Calculated properties

[PET-OMAD-S (machine-learned potential)] Mg4ZrN4 in P-43m, #215, (001) plane strained biaxially by +1.5%: strain energy = 4.723 meV/atom, half-trace of the in-plane stress tensor (compression negative) = 3.764 GPa